According to r²SCAN molecular dynamics, the recoil ejection of Hf(NH3) from the surface of aminated monoclinic HfO2(001), with 3.8 bridging NH2 and 3.8 bridging OH per nm², then modified (added HF: 0.9 per nm²) (outward normal recoil of the whole Hf(NH<sub>3</sub>) group, 5 Hf-O and 1 Hf-F bonds to the surface, Hf 2.72 Å below the highest atom, 1.06 nm² cell at 0 K) (remark: not checked against measurements) has a kinetic energy left in the outward centre-of-mass motion of HfFO(NH<sub>3</sub>)(OH) once free of the surface, estimated for a recoil of 21.07 eV of 4.62 eV and a kinetic energy left in the outward centre-of-mass motion of HfFO(NH<sub>3</sub>)(OH) once free of the surface, estimated for a recoil of 35.12 eV of 19.87 eV.